Calculated properties

formula, space group, system, functional, remark, result
CHf4O, "Pmmm, #47", -, MACE-MPA-0 (machine-learned potential), -, E_form -1.3 eV per atom
BiC2Pb3Y8, "Amm2, #38", -, r2SCAN+SOC, -, E_form -0.8 eV per atom
Cl3RbSr, "P4/mbm, #127", -, BEEF-vdW, doubtful: it includes the strain energy of another functional's geometry, E_form -2.5 eV per atom
As2CsKPb2, "P3m1, #156", -, r²SCAN, -, unit-cell edge length a 4.355 Å; unit-cell edge length c 13.08 Å; density 5.693 g/cm³; mean nearest-neighbour distance 3.025 Å
CN3Nb4Ru4, "P-1, #2", -, rMS-RPBEl, doubtful: it includes the strain energy of another functional's geometry, E_form -0.5 eV per atom
CoCu2Ni3, "P3m1, #156", +2.4% uniaxial strain along [11-20], mBEEF, -, net magnetic moment μ 0.6 μ_B/atom
CaCu3SiGe3O12, R-3, -, rSCAN, doubtful: it includes the strain energy of another functional's geometry, E_form -1.8 eV per atom
LuCl3, Pmmn, -, optPBE-vdW, -, onset of the high-absorption region (α ≥ 10/μm) 4.343 eV; reflectance at 589 nm 10.58 %; index of refraction at 589 nm 1.964; absorption index k at 589 nm 0.000; index of refraction at 193 nm 2.146; absorption index k at 193 nm 0.595
WMo2, P-1, at 5 GPa, PBEsol, -, mean atomic volume 15 A^3/atom
Ta3WB3, R3m, +2.25% uniaxial strain along [0001], r²SCAN, -, unit-cell edge length a 3.194 Å; unit-cell edge length c 30.91 Å; density 13.85 g/cm³; mean nearest-neighbour distance 2.238 Å; shortest Ta nearest-neighbour distance 2.236 Å; largest Ta–ligand distance in the first coordination shell 2.295 Å
NbVS2Se2, P-3m1, -, rVV10, -, VRH Poisson's ratio 0.238
Au3CuIn2Sn3, "P3m1, #156", -, r2SCAN+rVV10, doubtful, DOS within ~0.2 eV of EF 0.283 states/eV per atom
PbSeTeZn, "P3m1, #156", -, PET-OMAD-S (machine-learned potential), without LO-TO splitting, maximum zone-center phonon frequency (no LO-TO splitting) 201 1/cm
Sb3Se8V, "R-3m, #166", -, rev-vdW-DF2, -, mean atomic volume 26 A^3/atom
BaHfO8Sb2, "P-3m1, #164", -, LDA, doubtful: it includes the strain energy of another functional's geometry, E_form -2.3 eV per atom
C4GeSn, "Cm, #8", -, PET-OMAD-S (machine-learned potential), without LO-TO splitting, maximum zone-center phonon frequency (no LO-TO splitting) 1310 1/cm